O-vacancy defect near the SiO2/Si(001) interface, structure 2, 2.5 Å into the amorphous SiO2 from interface 1, at a site bonded to 2 Si
functional: HISS
remark: one site in one model; shallow levels aren't counted
stable charge across the gap of Si: 0.00 e